crystal; system; method; remark; adsorption energy difference from the bare surface (positive if weaker) [eV]
Ru(CH2CHCH2)2(cod) adsorbed on Ru(0001) precovered with 1.9 CH2CHCH2 per nm²; 1.59 nm² cell, cod: 1,5-cyclooctadiene; RPBE//rev-vdW-DF2; "the same calculation in rev-vdW-DF2 missed its lab check on clean surfaces; it may split as it lands"; 0.24
CH3CH2OH on Mo(110) with 2.9 preadsorbed (CH3)3CN per nm²; 1.75 nm² surface supercell; r2SCAN+rVV10//rev-vdW-DF2; "the same calculation in rev-vdW-DF2 missed its lab check on clean surfaces; the clean surface's cell may differ in width"; 0.32
H atom on hexafluoroacetylacetonate-precovered Ir(111), 1.9 hfac per nm²; 1.61 nm² cell, hfac: hexafluoroacetylacetonate; r2SCAN+rVV10//rev-vdW-DF2; "the same calculation in rev-vdW-DF2 missed its lab check on clean surfaces; the clean surface's cell may differ in width"; 0.05
Si2Cl6 on Ni/Si-terminated NiSi(111) + 0.6 iPr-dad/nm² precoverage; 1.54 nm² cell, iPr-dad: 1,4-diisopropyl-1,4-diazabutadiene; rev-vdW-DF2; "this method missed its lab check on clean surfaces; the clean surface's cell may differ in width"; -0.12
Ti(N(CH3)2)2Cl2 adsorbed on Al-terminated γ-TiAl(110) precovered with 5.8 C2H5 per nm²; 1.37 nm² surface supercell; optB88-vdW//rev-vdW-DF2; "the same calculation in rev-vdW-DF2 missed its lab check on clean surfaces; the surface itself rearranges; may include a further rebuilding of the surface; it binds differently on the clean surface"; 1.60
Rh(acac)(CO)2 adsorbed on Rh(211) precovered with 7.9 O per nm²; 1.78 nm² cell, acac: acetylacetonate; RPBE//rev-vdW-DF2; "the same calculation in rev-vdW-DF2 missed its lab check on clean surfaces; the surface itself rearranges; an adsorbed state may be short-lived; it binds differently on the clean surface"; 2.00
SiH3N(CH3)2 adsorbed on Si-terminated Mo3Si(110) precovered with 7.4 Br per nm²; 1.35 nm² cell; optB88-vdW//rev-vdW-DF2; "the same calculation in rev-vdW-DF2 missed its lab check on clean surfaces; it binds differently on the clean surface"; 1.54